Calculated properties

compound	case	theory	highest force resisting detachment of SiH from the surface [eV/Å]	distance risen by the SiH when the restoring force peaks [Å]	emission angle θ with respect to the surface normal as the SiH comes clear [degrees]	in-plane COM kinetic energy of the outgoing SiH as it escapes the surface [eV]	ro-vibrational KE of SiH upon detachment from the surface [eV]	slab KE as the SiH fragment clears the surface [eV]
H-terminated Si0.5Ge0.5(100)-(2×1), one H per dimer atom, with added O at 0.8 nm⁻²	recoil ejection of SiH from the surface, kick along the outward normal to the group SiH as a whole, which has 1 Si-Si, 1 Si-Ge and 1 Si-O bonds to the surface and whose Si lies 1.38 Å below the highest atom, 1.22 nm² cell at 0 K, one trajectory after a recoil of 11.85 eV	r2SCAN molecular dynamics	6.32	1.00	39	0.62	0.48	0.93